DFT results

When hexagonal Ti₃Fe₃Ge₂Si (P6̄2m) is calculated with DFT (r2SCAN), the ⟨q_Bader⟩(Ti) is 1.37 e, the ⟨q_Bader⟩(Fe) is -0.26 e, the ⟨q_Bader⟩(Ge) is -1.32 e and the ⟨q_Bader⟩(Si) is -0.70 e.
When Li2SrPbCl6 (R3) is calculated with DFT (r2SCAN), the r²SCAN bandgap excluding SOC is 4.27 eV.